{"compound": "C6H10N8O12Sr", "space_group": "C2/c", "method": "r²SCAN+rVV10", "layer electron affinity [eV]": 5.47, "layer thickness between outermost nuclei [Å]": 9.90, "layer spacing in the crystal [Å]": 6.98, "shortest contact between layers [Å]": 1.86}
{"compound": "PbAtF", "space_group": "P4/nmm", "method": "r²SCAN+rVV10", "layer electron affinity [eV]": 4.13, "layer thickness between outermost nuclei [Å]": 6.29, "layer strain when freed [%]": -0.5, "layer spacing in the crystal [Å]": 9.31, "shortest contact between layers [Å]": 4.31}
{"compound": "PtO2", "space_group": "P-3m1", "method": "r²SCAN+rVV10", "layer electron affinity [eV]": 5.16, "layer thickness between outermost nuclei [Å]": 1.89, "layer strain when freed [%]": -0.5, "layer spacing in the crystal [Å]": 4.02, "shortest contact between layers [Å]": 2.82}
{"compound": "PtP2O6F2", "space_group": "P-3", "method": "r²SCAN+rVV10", "layer electron affinity [eV]": 4.98, "layer thickness between outermost nuclei [Å]": 6.23, "layer strain when freed [%]": -0.2, "layer spacing in the crystal [Å]": 6.79, "shortest contact between layers [Å]": 2.83}